Calculated properties

According to r2SCAN, monoclinic ordered Bi2Sn0.5Si0.5O5 in No. 8 (remark: doubtful: the cell and its end members may not have kept one structure) has a mixing enthalpy with respect to Cmc21 Bi2SiO5 and Cmc21 Bi2SnO5 of 5.963 meV/atom.